Simulation summary

We ran r²SCAN on zinc-blende ZnSe (F-43m) and found that its E_pin(p-type) − E_VBM is -0.49 eV and its n-type Fermi-level pinning position below the conduction band edge is -0.15 eV.
We ran r²SCAN on ordered Ga0.5Al0.5N (P3m1) and found that its E_pin(p-type) − E_VBM is 0.32 eV and its n-type Fermi-level pinning position below the conduction band edge is -0.47 eV.